Relaxed structures from a DFT study of B on Mg's site next to Ti on Mg's site in MgO (Fm-3m)

They can include metastable forms and reference structures, such as a clean host or a free molecule. Learned potentials proposed many of the starting structures, and made any amorphous part.

A periodic cell (BMg78O80Ti, charge +3), relaxed in HSE06:
160
Lattice="4.2019 8.4039 -8.4039 8.4039 8.4039 4.2019 8.4039 -8.4039 4.2019" pbc="T T T"
Mg 4.196 6.307 -6.303
O 6.302 6.306 -6.319
Mg 6.293 8.399 -6.311
O 8.397 2.114 -4.203
Mg 10.507 2.109 -4.201
O 12.605 2.106 -4.194
Mg 4.202 4.204 -4.207
O 6.3 4.205 -4.231
Mg 8.409 4.202 -4.227
O 10.501 4.203 -4.197
O 4.211 6.297 -4.196
Mg 6.302 6.307 -4.219
O 8.403 6.304 -4.21
Mg 10.503 6.285 -4.198
O 12.599 6.305 -4.199
O 6.326 8.409 -4.205
Mg 8.408 8.374 -4.209
Mg 12.61 8.389 -4.191
O 10.496 8.453 -4.247
Mg 10.542 10.513 -4.156
O 8.435 10.619 -4.234
Mg 12.575 12.604 -4.174
O 10.359 12.609 -4.099
Mg 6.307 4.205 -2.222
O 8.395 -0.007 -2.111
Mg 10.51 -0.003 -2.104
O 12.605 -0.006 -2.102
O 2.113 2.109 -2.092
Mg 4.191 2.102 -2.11
O 6.306 2.121 -2.101
Mg 8.416 2.094 -2.12
O 10.499 2.109 -2.091
Mg 12.599 2.092 -2.105
O 14.705 2.103 -2.093
O 4.25 4.196 -2.059
O 8.378 4.2 -2.098
Mg 10.52 4.203 -2.122
O 12.603 4.205 -2.082
Mg 14.645 4.214 -2.113
O 6.313 6.264 -2.06
Mg 8.398 6.314 -2.106
O 10.496 6.305 -2.101
Mg 12.598 6.314 -2.102
O 14.71 6.305 -2.092
Mg 6.308 8.399 -2.094
O 8.41 8.415 -2.12
Mg 10.505 8.405 -2.093
O 12.597 8.41 -2.107
Mg 14.707 8.405 -2.108
O 16.79 8.418 -2.093
Mg 8.404 10.488 -2.066
O 10.499 10.511 -2.099
Mg 12.609 10.502 -2.088
O 14.695 10.511 -2.115
O 12.589 12.605 -2.114
Mg 14.699 12.608 -2.116
O 16.703 4.205 -1.956
Mg 10.515 12.619 -2.037
Mg 6.29 1.992 -0.108
Mg 8.503 4.222 -0.102
Ti 16.876 4.219 -0.069
O 10.503 -4.199 0.01
Mg 6.303 -2.122 -0.008
O 8.407 -2.113 -0.002
Mg 10.517 -2.099 0.011
O 2.102 -0.003 0.001
Mg 4.185 -0.018 -0.005
O 6.305 -0.004 0.02
Mg 8.419 -0.02 -0.009
O 10.504 0.001 0.009
Mg 12.609 -0.011 0
Mg 2.083 2.097 -0.005
O 4.229 2.121 0.022
O 8.389 2.108 0.012
Mg 10.522 2.086 -0.011
O 12.614 2.11 0.002
Mg 14.677 2.078 0.001
Mg 4.172 4.2 0.03
O 10.498 4.199 0.025
Mg 12.593 4.202 -0.003
O 14.804 4.201 0.013
O 16.811 6.187 -0.005
O 8.394 6.279 0.008
Mg 10.504 6.319 0.006
O 12.608 6.293 0.005
Mg 14.676 6.326 -0.008
Mg 18.938 6.335 -0.047
Mg 8.406 8.419 0.006
O 10.502 8.402 0.004
Mg 12.599 8.41 -0.001
O 14.718 8.398 -0.001
O 18.893 8.417 0.018
Mg 16.812 8.453 -0.009
Mg 10.508 10.502 0.013
O 12.609 10.51 0.003
Mg 14.705 10.502 -0.024
Mg 6.313 6.356 0.073
O 6.361 4.118 0.343
B 6.827 3.661 1.577
O 6.365 2.422 2.038
O 8.062 4.118 2.042
O 16.796 4.201 2.001
Mg 6.303 -4.211 2.102
O 8.411 -4.202 2.112
Mg 10.512 -4.202 2.114
Mg 4.19 -2.121 2.09
O 6.3 -2.126 2.099
Mg 8.417 -2.124 2.109
O 10.516 -2.108 2.113
Mg 12.624 -2.11 2.116
Mg 6.307 -0.124 2.095
O 4.244 0.047 2.105
O 8.382 -0.004 2.099
Mg 10.537 -0.03 2.105
O 12.617 -0.007 2.103
Mg 8.513 1.991 2.112
Mg 4.155 2.108 2.063
O 10.507 2.121 2.095
Mg 12.628 2.087 2.104
O 14.726 2.105 2.082
Mg 10.62 4.204 2.1
O 12.636 4.203 2.088
Mg 14.7 4.201 2.116
O 10.463 6.262 2.096
Mg 12.611 6.311 2.102
O 14.72 6.301 2.091
Mg 16.816 6.323 2.131
O 18.9 6.303 2.099
O 6.289 6.443 2.115
Mg 8.33 6.357 2.093
O 8.415 8.428 2.102
Mg 10.496 8.406 2.103
O 12.609 8.403 2.106
Mg 14.705 8.383 2.076
Mg 8.399 -8.391 4.2
Mg 8.399 -4.203 4.199
O 10.514 -4.204 4.221
Mg 10.504 -2.099 4.212
O 12.633 -2.14 4.224
O 10.504 0.002 4.191
Mg 12.613 0.013 4.205
O 14.713 0.024 4.189
O 8.382 2.122 4.171
Mg 10.517 2.102 4.21
O 12.606 2.11 4.192
Mg 14.709 2.106 4.203
O 16.815 2.119 4.195
O 10.463 4.196 4.152
Mg 12.617 4.2 4.206
O 14.722 4.201 4.19
Mg 16.808 4.2 4.243
O 8.382 6.264 4.175
Mg 10.488 6.297 4.188
O 12.603 6.299 4.195
Mg 12.653 -2.069 6.272
Mg 14.702 0.048 6.308
Mg 12.602 2.111 6.296
O 14.705 2.114 6.303
Mg 16.811 2.108 6.309
O 12.596 4.202 6.286

A periodic cell (BMg78O80Ti, charge +2, net moment 1 μB), relaxed in HSE06:
160
Lattice="4.2019 8.4039 -8.4039 8.4039 8.4039 4.2019 8.4039 -8.4039 4.2019" pbc="T T T"
Mg 4.202 6.314 -6.299
O 6.308 6.297 -6.304
Mg 6.302 8.409 -6.3
Mg 8.399 10.507 -6.291
Mg 8.404 4.204 -4.316
O 8.398 2.123 -4.203
Mg 10.514 2.104 -4.209
O 12.593 2.108 -4.19
O 2.103 4.203 -4.196
Mg 4.179 4.203 -4.222
O 6.327 4.199 -4.199
O 10.456 4.196 -4.155
Mg 12.592 4.204 -4.191
O 4.201 6.303 -4.195
Mg 6.308 6.318 -4.205
O 8.398 6.26 -4.16
Mg 10.492 6.295 -4.18
O 12.591 6.305 -4.2
O 6.309 8.398 -4.202
Mg 8.406 8.404 -4.193
O 10.502 8.397 -4.2
Mg 12.597 8.401 -4.195
O 8.411 10.509 -4.212
Mg 10.5 10.5 -4.184
O 12.606 10.494 -4.187
O 10.503 12.604 -4.19
Mg 12.587 12.619 -4.151
O 12.606 14.72 -4.189
Mg 8.417 1.994 -2.208
Mg 6.199 4.222 -2.203
O 8.4 -0.001 -2.078
Mg 10.516 -0.013 -2.102
O 12.601 0.007 -2.092
O 2.099 2.11 -2.095
Mg 4.181 2.089 -2.115
O 6.314 2.109 -2.091
O 10.475 2.116 -2.082
Mg 12.62 2.099 -2.102
O 14.715 2.106 -2.105
O 4.203 4.2 -2.079
O 12.609 4.201 -2.095
Mg 14.707 4.204 -2.102
O 6.309 6.278 -2.094
O 10.479 6.27 -2.082
Mg 12.607 6.307 -2.092
O 14.719 6.297 -2.112
O 8.403 8.426 -2.113
Mg 10.503 8.412 -2.092
O 12.606 8.397 -2.1
Mg 14.707 8.394 -2.107
Mg 8.406 10.511 -2.103
O 10.508 10.509 -2.097
Mg 12.601 10.496 -2.098
O 14.71 10.51 -2.109
Mg 10.497 12.604 -2.096
O 12.617 12.609 -2.095
Mg 14.702 12.607 -2.109
Mg 10.542 4.201 -2.039
Mg 8.398 6.354 -2.026
O 8.336 4.12 -1.765
B 7.873 3.666 -0.527
O 8.33 2.423 -0.071
O 6.631 4.117 -0.074
Mg 6.293 -2.122 -0.003
O 8.401 -2.125 0.004
Mg 10.508 -2.114 0.002
Mg 8.398 -0.12 0
O 2.101 0.004 0
Mg 4.176 -0.022 -0.002
O 6.323 -0.003 -0.003
O 10.46 0.038 -0.002
Mg 12.612 0.003 0.001
Mg 6.196 1.993 0.017
Mg 2.079 2.095 0
O 4.203 2.122 -0.004
Mg 10.552 2.121 -0.022
O 12.619 2.096 0
Mg 14.719 2.098 -0.001
Mg 4.09 4.204 -0.003
Mg 12.672 4.216 -0.005
O 14.728 4.204 -0.009
Mg 16.82 4.201 -0.005
Mg 10.457 6.317 -0.01
O 12.618 6.312 0.001
Mg 14.717 6.306 -0.01
O 16.818 6.3 -0.01
Mg 18.919 6.305 0
Mg 6.377 6.355 -0.006
O 8.41 6.441 0.006
Mg 8.41 8.447 0.01
O 10.521 8.424 0.004
Mg 12.601 8.399 -0.004
O 14.719 8.408 -0.002
Mg 16.811 8.376 -0.032
O 18.895 8.409 0.004
Mg 10.504 10.508 -0.001
O 12.615 10.515 0.003
Mg 14.695 10.491 -0.021
O 10.64 4.202 0.082
Ti 10.451 4.213 2.035
Mg 6.306 -4.204 2.09
O 8.388 -4.202 2.113
Mg 10.48 -4.203 2.096
Mg 4.201 -2.094 2.091
O 6.295 -2.107 2.107
Mg 8.393 -2.116 2.114
O 10.497 -2.098 2.101
Mg 12.599 -2.086 2.105
O 4.208 -0.003 2.099
Mg 6.3 -0.015 2.119
O 8.395 0.036 2.061
Mg 10.494 -0.004 2.094
O 12.596 0.002 2.094
Mg 14.71 0.016 2.099
O 6.313 2.108 2.076
Mg 8.378 2.14 2.15
O 10.467 2.113 2.068
Mg 12.624 2.095 2.099
O 14.706 2.109 2.094
O 4.249 4.196 2.052
Mg 6.363 4.201 2.142
O 12.599 4.204 2.104
Mg 14.726 4.201 2.1
O 16.811 4.202 2.099
O 6.314 6.277 2.076
Mg 8.391 6.295 2.053
O 10.5 6.299 2.099
Mg 12.616 6.313 2.091
O 14.712 6.301 2.099
Mg 16.811 6.281 2.089
O 18.907 6.306 2.111
O 8.399 8.425 2.118
Mg 10.491 8.42 2.095
O 12.607 8.408 2.108
Mg 14.696 8.384 2.085
O 8.436 4.203 2.237
O 10.511 4.202 4.141
O 10.481 -4.199 4.201
Mg 10.49 -2.095 4.201
O 12.647 -2.142 4.19
O 10.504 -0.005 4.188
Mg 12.612 -0.004 4.195
O 14.693 0.024 4.195
Mg 10.502 2.08 4.213
O 12.59 2.103 4.186
Mg 14.706 2.106 4.197
O 16.806 2.114 4.205
Mg 12.618 4.202 4.194
O 14.702 4.201 4.197
Mg 16.805 4.193 4.202
Mg 10.494 6.326 4.21
O 12.601 6.304 4.194
Mg 12.625 -2.111 6.286
O 12.609 -0.005 6.292
Mg 14.714 0.008 6.297
Mg 12.607 2.089 6.278
O 14.695 2.111 6.306
Mg 16.801 2.106 6.308
O 12.597 4.203 6.275
Mg 16.801 -0.001 8.4

A periodic cell (BMg78O80Ti, charge +1, net moment 2 μB), relaxed in HSE06:
160
Lattice="4.2019 8.4039 -8.4039 8.4039 8.4039 4.2019 8.4039 -8.4039 4.2019" pbc="T T T"
Mg 4.246 8.402 -8.329
O 6.326 6.291 -6.304
Mg 4.148 6.351 -6.297
Mg 6.337 8.39 -6.292
Mg 10.519 2.203 -4.309
O 8.403 2.093 -4.205
O 12.577 2.093 -4.197
Mg 4.188 4.212 -4.211
O 6.308 4.2 -4.194
Mg 8.391 4.226 -4.217
O 10.499 4.201 -4.174
Mg 12.615 4.206 -4.196
O 4.202 6.298 -4.201
Mg 6.296 6.312 -4.214
O 8.413 6.302 -4.201
Mg 10.506 6.324 -4.211
O 12.6 6.298 -4.191
O 6.324 8.401 -4.193
Mg 8.408 8.405 -4.202
O 10.505 8.405 -4.202
Mg 12.6 8.408 -4.202
O 8.407 10.5 -4.207
Mg 10.505 10.5 -4.204
O 12.602 10.504 -4.194
O 10.501 12.583 -4.216
Mg 12.604 12.606 -4.187
O 12.581 14.728 -4.195
B 9.959 0.482 -2.681
O 10.42 1.72 -2.258
O 8.71 0.054 -2.211
O 12.741 -0.003 -2.1
Mg 12.651 2.024 -2.103
O 2.09 2.098 -2.092
Mg 4.18 2.112 -2.105
O 6.304 2.079 -2.113
O 14.731 2.111 -2.108
Mg 8.306 2.199 -2.097
O 4.202 4.198 -2.099
Mg 6.274 4.228 -2.106
O 8.427 4.202 -2.1
O 12.561 4.163 -2.099
Mg 14.707 4.19 -2.101
Mg 10.505 4.319 -2.083
O 6.304 6.299 -2.103
Mg 8.391 6.329 -2.104
O 10.501 6.33 -2.095
Mg 12.607 6.314 -2.099
O 14.7 6.3 -2.096
O 8.403 8.406 -2.098
Mg 10.498 8.415 -2.102
O 12.603 8.405 -2.095
Mg 14.678 8.403 -2.128
Mg 8.399 10.499 -2.104
O 10.502 10.494 -2.096
Mg 12.601 10.509 -2.102
O 14.711 10.498 -2.098
Mg 10.515 12.571 -2.09
O 12.618 12.59 -2.099
Mg 14.695 12.623 -2.103
Mg 10.511 -2.065 -0.055
O 6.348 0.003 -0.051
Mg 16.688 8.374 -0.121
Mg 6.319 -2.094 -0.017
O 8.407 -2.083 -0.025
O 2.12 0.003 -0.009
Mg 4.197 -0.002 0.001
Mg 8.457 -0.018 0.045
Mg 12.578 -0.025 -0.05
Mg 2.111 2.101 0.002
O 4.212 2.098 -0.009
Mg 6.29 2.099 0.009
O 8.368 2.095 -0.031
Ti 10.5 2.055 -0.037
O 12.631 2.098 -0.013
Mg 14.718 2.088 -0.001
Mg 4.198 4.202 -0.002
O 6.305 4.207 -0.004
Mg 8.389 4.232 0.019
O 10.494 4.235 -0.008
Mg 12.613 4.203 -0.001
O 14.704 4.203 -0.006
Mg 16.807 4.183 -0.003
Mg 6.295 6.304 -0.011
O 8.392 6.314 0.008
Mg 10.495 6.327 0.02
O 12.602 6.304 0
Mg 14.698 6.284 0.001
O 16.803 6.316 -0.004
Mg 8.4 8.409 -0.008
O 10.49 8.407 0.014
Mg 12.582 8.407 -0.007
O 14.699 8.405 0.014
Mg 10.498 10.506 0.005
O 12.602 10.5 0.004
Mg 14.683 10.523 -0.018
O 10.498 12.588 0.016
O 10.5 -0.019 0.116
Mg 18.902 6.249 0.067
O 18.806 8.44 0.269
O 4.216 -4.203 2.101
Mg 6.306 -4.174 2.071
O 8.388 -4.205 2.106
Mg 10.501 -4.193 2.095
Mg 4.208 -2.1 2.093
O 6.312 -2.097 2.093
Mg 8.418 -2.101 2.102
O 10.499 -2.115 2.118
Mg 12.591 -2.093 2.09
O 4.224 -0.002 2.088
Mg 6.312 0.002 2.099
O 8.395 0.003 2.116
Mg 10.515 -0.001 2.127
O 12.612 0.001 2.108
Mg 14.696 0.002 2.084
Mg 4.209 2.1 2.1
O 6.307 2.097 2.091
Mg 8.409 2.105 2.118
Mg 12.6 2.095 2.099
O 14.703 2.103 2.098
O 4.207 4.204 2.098
Mg 6.302 4.199 2.109
O 8.397 4.208 2.101
Mg 10.5 4.204 2.112
O 12.61 4.21 2.093
Mg 14.712 4.198 2.096
O 16.793 4.179 2.095
Mg 16.879 6.249 2.091
O 18.905 6.166 2.096
O 6.294 6.339 2.138
Mg 8.391 6.313 2.125
O 10.493 6.309 2.109
Mg 12.591 6.297 2.102
O 14.746 6.343 2.088
O 8.357 8.41 2.147
Mg 10.492 8.405 2.115
O 12.587 8.403 2.095
Mg 14.6 8.401 2.093
O 10.504 2.125 2.164
O 10.498 -4.209 4.21
Mg 10.504 -2.108 4.2
O 12.608 -2.102 4.207
O 10.504 -0.004 4.214
Mg 12.598 0.001 4.183
O 14.704 0 4.187
Mg 10.501 2.112 4.211
O 12.611 2.105 4.207
Mg 14.705 2.11 4.179
O 16.799 2.094 4.209
O 10.505 4.216 4.209
Mg 12.605 4.208 4.195
O 14.711 4.208 4.195
Mg 16.818 4.199 4.197
Mg 10.503 6.304 4.216
O 12.621 6.308 4.19
Mg 14.703 -0.004 6.205
Mg 12.606 -2.122 6.294
O 12.619 0 6.296
Mg 12.591 2.118 6.281
O 14.699 2.081 6.303
Mg 16.817 2.099 6.299

A periodic cell (BMg78O80Ti, charge +3), relaxed in DD-r2SCAN (33.3% exact exchange):
160
Lattice="4.1658 8.3316 -8.3316 8.3316 8.3316 4.1658 8.3316 -8.3316 4.1658" pbc="T T T"
O 6.247 6.252 -6.261
Mg 6.238 8.327 -6.255
Mg 4.16 6.253 -6.246
Mg 12.492 0.012 -4.165
O 8.324 2.094 -4.165
Mg 10.415 2.09 -4.164
O 12.495 2.088 -4.156
Mg 4.166 4.168 -4.167
O 6.245 4.169 -4.191
Mg 8.336 4.165 -4.188
O 10.409 4.167 -4.159
Mg 12.491 4.164 -4.168
O 4.174 6.243 -4.157
Mg 10.412 6.232 -4.16
Mg 6.247 6.252 -4.179
O 8.33 6.25 -4.172
O 12.49 6.251 -4.161
O 6.269 8.336 -4.166
Mg 8.335 8.304 -4.171
Mg 12.501 8.317 -4.153
O 10.405 8.379 -4.207
O 8.361 10.525 -4.195
Mg 10.451 10.421 -4.12
O 10.276 12.499 -4.064
Mg 12.464 12.497 -4.136
Mg 6.252 4.168 -2.195
O 8.322 -0.006 -2.09
Mg 10.418 -0.002 -2.084
O 12.496 -0.006 -2.082
O 2.093 2.09 -2.072
Mg 4.154 2.084 -2.09
O 6.251 2.101 -2.081
Mg 8.343 2.076 -2.1
O 10.408 2.09 -2.071
Mg 12.489 2.074 -2.086
O 14.578 2.085 -2.073
O 8.306 4.163 -2.079
Mg 10.428 4.167 -2.102
O 12.493 4.169 -2.063
Mg 14.518 4.177 -2.096
Mg 8.326 6.259 -2.087
O 10.405 6.251 -2.082
Mg 12.489 6.259 -2.082
O 14.582 6.25 -2.072
Mg 6.252 8.325 -2.073
O 8.337 8.342 -2.099
Mg 10.414 8.333 -2.074
O 12.489 8.338 -2.086
Mg 14.58 8.333 -2.088
O 16.646 8.344 -2.073
O 10.407 10.42 -2.079
Mg 12.5 10.412 -2.068
O 14.568 10.42 -2.094
O 12.481 12.496 -2.092
Mg 14.572 12.499 -2.095
O 4.211 4.159 -2.039
O 6.257 6.21 -2.041
Mg 8.33 10.395 -2.045
Mg 10.427 12.51 -2.017
O 16.561 4.168 -1.944
Mg 6.234 1.977 -0.105
Mg 8.428 4.186 -0.099
Ti 16.727 4.182 -0.063
O 10.412 -4.163 0.012
Mg 6.247 -2.103 -0.005
O 8.333 -2.095 0
Mg 10.425 -2.081 0.013
O 2.083 -0.003 0.002
Mg 4.148 -0.017 -0.004
O 6.25 -0.004 0.021
Mg 8.345 -0.019 -0.007
O 10.412 0.001 0.011
Mg 12.499 -0.011 0.002
Mg 2.064 2.078 -0.004
O 4.192 2.102 0.022
O 8.315 2.091 0.015
Mg 10.43 2.068 -0.01
O 12.505 2.091 0.004
Mg 14.548 2.057 0.003
Mg 4.136 4.165 0.034
O 10.407 4.162 0.026
Mg 12.483 4.166 -0.001
O 14.677 4.164 0.014
O 16.666 6.137 -0.003
O 8.321 6.225 0.009
O 12.498 6.239 0.006
Mg 10.413 6.265 0.007
Mg 14.547 6.274 -0.006
Mg 18.776 6.28 -0.043
Mg 8.332 8.345 0.008
O 10.411 8.33 0.005
Mg 12.49 8.338 0.001
O 14.589 8.325 0.001
O 18.731 8.343 0.018
Mg 16.666 8.377 -0.007
Mg 10.417 10.412 0.015
O 12.499 10.419 0.005
Mg 14.578 10.412 -0.021
Mg 6.257 6.299 0.072
O 6.306 4.084 0.336
B 6.764 3.636 1.569
Mg 4.119 2.089 2.046
O 6.309 2.398 2.023
O 7.998 4.083 2.025
O 16.652 4.165 1.985
Mg 6.248 -4.174 2.086
O 8.337 -4.166 2.095
Mg 10.421 -4.167 2.098
Mg 4.154 -2.102 2.075
O 6.245 -2.106 2.083
Mg 8.343 -2.105 2.092
O 10.424 -2.09 2.096
Mg 12.513 -2.092 2.099
Mg 6.252 -0.118 2.079
O 4.206 0.046 2.088
O 8.309 -0.004 2.082
Mg 10.444 -0.028 2.088
O 12.507 -0.007 2.087
Mg 8.438 1.975 2.096
O 10.415 2.102 2.079
Mg 12.517 2.069 2.088
O 14.598 2.087 2.066
Mg 10.522 4.167 2.084
O 12.524 4.167 2.072
Mg 14.57 4.164 2.103
O 10.372 6.209 2.079
O 14.592 6.246 2.074
O 18.736 6.248 2.082
Mg 8.26 6.3 2.077
Mg 12.5 6.256 2.086
Mg 16.67 6.271 2.116
O 6.235 6.38 2.098
Mg 10.405 8.333 2.086
O 12.499 8.33 2.09
Mg 14.577 8.312 2.061
O 8.34 8.354 2.086
O 8.31 2.103 4.137
O 10.372 4.16 4.119
O 8.31 6.212 4.142
O 10.422 -4.168 4.186
Mg 10.413 -2.081 4.176
O 12.522 -2.12 4.187
O 10.413 0.002 4.158
Mg 12.503 0.012 4.17
O 14.585 0.022 4.156
Mg 10.425 2.084 4.176
O 12.496 2.091 4.158
Mg 14.581 2.087 4.169
O 16.669 2.1 4.161
Mg 12.506 4.163 4.172
O 14.594 4.165 4.156
Mg 16.663 4.164 4.207
Mg 10.397 6.243 4.155
O 12.493 6.245 4.161
Mg 12.541 -2.052 6.219
Mg 12.493 2.092 6.244
O 12.487 4.166 6.234
Mg 14.575 0.046 6.256
O 14.577 2.095 6.25
Mg 16.665 2.089 6.256

A periodic cell (BMg78O80Ti, charge +2, net moment 1 μB), relaxed in DD-r2SCAN (33.3% exact exchange):
160
Lattice="4.1658 8.3316 -8.3316 8.3316 8.3316 4.1658 8.3316 -8.3316 4.1658" pbc="T T T"
O 6.254 6.243 -6.249
Mg 4.166 6.259 -6.244
Mg 6.249 8.337 -6.244
Mg 8.328 10.416 -6.236
Mg 8.332 4.167 -4.272
O 8.326 2.104 -4.166
Mg 10.424 2.085 -4.173
O 12.486 2.089 -4.154
O 2.086 4.167 -4.159
Mg 4.145 4.167 -4.184
O 6.272 4.163 -4.163
Mg 12.486 4.168 -4.154
O 4.166 6.249 -4.158
Mg 6.254 6.263 -4.168
O 12.485 6.251 -4.164
O 6.256 8.326 -4.165
Mg 8.334 8.331 -4.156
O 10.413 8.326 -4.163
Mg 12.49 8.329 -4.159
O 8.34 10.418 -4.175
O 12.498 10.405 -4.151
O 10.413 12.495 -4.153
O 12.499 14.592 -4.153
O 10.368 4.161 -4.119
O 8.327 6.207 -4.124
Mg 10.404 6.242 -4.145
Mg 10.409 10.41 -4.148
Mg 12.477 12.51 -4.115
Mg 8.346 1.979 -2.187
Mg 6.148 4.186 -2.182
O 8.329 -0.001 -2.061
Mg 10.426 -0.012 -2.084
O 12.493 0.007 -2.074
O 2.082 2.091 -2.077
Mg 4.146 2.072 -2.096
O 6.261 2.092 -2.072
O 10.386 2.097 -2.065
Mg 12.512 2.081 -2.084
O 14.589 2.087 -2.086
O 4.167 4.163 -2.062
O 12.503 4.165 -2.077
Mg 14.582 4.168 -2.084
O 6.256 6.223 -2.076
O 10.392 6.218 -2.065
O 14.593 6.243 -2.093
Mg 12.5 6.252 -2.074
Mg 10.413 8.34 -2.074
O 12.499 8.326 -2.082
Mg 14.581 8.322 -2.088
O 8.332 8.352 -2.092
Mg 8.334 10.42 -2.084
O 10.419 10.419 -2.079
Mg 12.493 10.406 -2.079
O 14.584 10.42 -2.09
Mg 10.407 12.496 -2.077
O 12.509 12.5 -2.077
Mg 14.576 12.498 -2.09
Mg 10.452 4.166 -2.021
Mg 8.327 6.298 -2.01
O 8.265 4.086 -1.755
B 7.81 3.64 -0.517
O 8.26 2.399 -0.069
O 6.569 4.083 -0.072
Mg 6.241 -2.103 -0.001
O 8.329 -2.105 0.005
Mg 10.418 -2.095 0.003
Mg 8.327 -0.113 0.001
O 2.084 0.005 0.001
Mg 4.142 -0.02 -0.001
O 6.269 -0.003 -0.002
O 10.372 0.037 -0.002
Mg 12.504 0.003 0.001
Mg 6.145 1.978 0.018
Mg 2.063 2.078 0
O 4.168 2.103 -0.004
Mg 10.462 2.102 -0.023
O 12.511 2.078 0
Mg 14.594 2.08 -0.001
Mg 4.062 4.167 -0.003
Mg 12.564 4.179 -0.007
O 14.602 4.168 -0.008
Mg 16.676 4.165 -0.004
O 16.673 6.246 -0.008
Mg 6.321 6.298 -0.004
Mg 10.37 6.263 -0.011
O 12.51 6.257 0.002
Mg 14.592 6.252 -0.009
Mg 18.756 6.251 0.001
O 8.339 6.378 0.007
Mg 12.494 8.327 -0.003
O 14.593 8.336 -0.001
Mg 16.667 8.306 -0.03
O 18.734 8.337 0.005
Mg 8.339 8.372 0.01
O 10.43 8.35 0.004
Mg 10.414 10.418 0
O 12.507 10.424 0.004
Mg 14.569 10.401 -0.02
O 10.545 4.165 0.073
O 8.323 0.036 2.045
O 4.213 4.16 2.037
Ti 10.365 4.177 2.021
Mg 8.318 6.242 2.038
Mg 6.253 -4.168 2.075
O 8.318 -4.165 2.096
Mg 10.392 -4.166 2.079
Mg 4.166 -2.077 2.076
O 6.242 -2.088 2.09
Mg 8.322 -2.097 2.096
O 10.408 -2.079 2.083
Mg 12.491 -2.069 2.087
O 4.172 -0.003 2.082
Mg 6.246 -0.014 2.101
Mg 10.405 -0.004 2.078
O 12.49 0.001 2.077
Mg 14.585 0.014 2.082
O 6.258 2.089 2.058
Mg 8.305 2.119 2.131
O 10.38 2.092 2.052
Mg 12.519 2.074 2.081
O 14.581 2.09 2.077
Mg 6.307 4.166 2.123
O 12.494 4.167 2.086
Mg 14.6 4.164 2.082
O 16.667 4.165 2.082
O 6.259 6.225 2.06
O 10.412 6.248 2.082
O 14.586 6.247 2.082
Mg 16.667 6.228 2.072
Mg 12.51 6.261 2.074
O 18.746 6.252 2.093
Mg 10.402 8.347 2.078
O 12.5 8.336 2.091
Mg 14.57 8.313 2.068
O 8.328 8.351 2.1
O 8.355 4.166 2.214
O 10.421 4.165 4.108
O 10.394 -4.163 4.165
Mg 10.402 -2.078 4.165
O 12.539 -2.122 4.155
O 10.415 -0.005 4.153
Mg 12.505 -0.005 4.16
O 14.568 0.022 4.16
Mg 10.413 2.059 4.179
O 12.483 2.085 4.151
Mg 14.581 2.087 4.162
O 16.663 2.095 4.17
Mg 12.513 4.166 4.161
O 14.577 4.165 4.162
Mg 16.661 4.157 4.167
O 12.493 6.249 4.159
Mg 10.405 6.274 4.177
Mg 12.517 -2.092 6.234
O 12.501 -0.004 6.239
Mg 14.588 0.007 6.244
Mg 12.5 2.071 6.226
O 12.489 4.166 6.223
O 14.57 2.093 6.252
Mg 16.658 2.088 6.254
Mg 16.658 -0.001 8.328
